Computed values

CuAuGa2Al2 (R-3m), (01-18) surface
functional: DFT-r2SCAN
E_vac − E_F: 4.63 eV

MoMn2C (Pnma), (021) surface
functional: DFT-r2SCAN
E_vac − E_F: 4.26 eV